Computed values

B3LYP-D4/C-PCM with 12 explicit outer waters predicts that the dication [Mn(NH2OH)2(H2O)4]²⁺ in water (octahedral, sextet, ligand bound by 1 O on N and 1 amine N, protonated at O on N and amine N; ligand, in any protonation state: hydroxylamine) has a mean bond length from Mn to the ligand's O on N of 2.225 Å, a mean Mn–N_amine distance of 2.319 Å, a d_avg(Mn–OH₂) of 2.227 Å, a H-bond count with outer waters (solute as donor) of 10 and a n_HB accepted from outer-shell waters of 4.